Computed values

Formula	Method	Remark	Result
bilayer AlSe	r2SCAN+rVV10	this method failed a lab check: work of separation	interlayer separation energy 0.223 J m⁻²
cubic Ir (111) on hexagonal MoS2 (0001)	r2SCAN+rVV10	-	shortest distance across the interface 2.35 Å; interfacial dipole energy 0.65 eV
GaN channel with an amorphous Al2Be2O5 dielectric	dielectric-dependent PBE0	a learned potential made the glass	calculated E_g of the dielectric 7.666 eV
trigonal Si3N4 (10-10) on cubic FeCo (110)	r2SCAN+rVV10	an idealized interface; this method failed its lab check	static (relaxed-ion) inverse interfacial capacitance -0.8 m²/F; static EOT adder with relaxed ions -0.3 Å
InAs0.3125P0.6875/In0.875Ga0.125P on InP(110)	HSE06 + SOC	-	band offset CBM(In0.875Ga0.125P) − CBM(InAs0.3125P0.6875) 0.065 eV; band offset VBM(InAs0.3125P0.6875) − VBM(In0.875Ga0.125P) 0.205 eV; calculated energy gap of InAs0.3125P0.6875 1.043 eV; calculated energy gap of In0.875Ga0.125P 1.314 eV
Tl (0001)–AlN (10−10) interface	r2SCAN+rVV10	-	interlayer distance at the interface 2.56 Å
hexagonal Dy (10-11) on a rhombohedral CaGa2As2 (11-20) substrate	r2SCAN+rVV10 with HSE06 band edges	this method failed a lab check: a barrier's change between two metals on one substrate; 4f levels left out	n-type barrier height 0.71 eV; p-type barrier height -0.31 eV
Si channel with an amorphous In2Ti2O7 dielectric	r²SCAN	a learned potential made the glass; this method failed its lab check	density ρ of the insulating film 5.030 g cm⁻³; ion-clamped dielectric constant of the insulator 4.481